We ran DFT (PBEsol) on La3Al4GaSnO14 [C2, monoclinic] and found that its formation energy referenced to the P321 phases of La3Ga5SnO14 and La3Al5SnO14 is 0.437 meV/atom.